Formula & Case & Theory & Remark & Reaction energy (from the separated reactants to the adsorbed products) [eV] \\
\hline
amorphous HfO2 with 6.7 OH per nm² & reaction Hf(NMe2)4 → HfC8H24N4(H)* (in which the surface's O-H bond parts, with what it took from the surface in brackets; Hf(NMe2)4 = tetrakis(dimethylamido)hafnium) at a full inhibitor layer of CF3C2H4SH (bound by CF3C2H4SH + OH* → C3H4SF3* + H2O; 3.3 per nm²), 1.19 nm² cell & r²SCAN+rVV10 & not checked against measurements; one patch of a glass that a learned potential made & -1.52 \\